DFT results

Within PBEsol, behierite (BTaO4) is found to have an εs of 14.3. InGa2AlO6 (R3) was studied in PBEsol, where its εs equals 14.0. α-LiAlO2 (+1% biaxial strain in the (0001) plane, other dimensions held) was studied in PBEsol, where its εs equals 12.0. Within PBEsol, Cu2InGaO4 (C2/m) (remark: doubtful) is found to have an εs of 9.9.